Computed values

Calculations on LaZn(110) on a GaSb(110) substrate with r²SCAN+rVV10 with HSE06 band edges (remark: this method failed a lab check: a barrier's change between two metals on one substrate) yield an electron barrier height of 0.302 eV and a hole barrier height of 0.313 eV.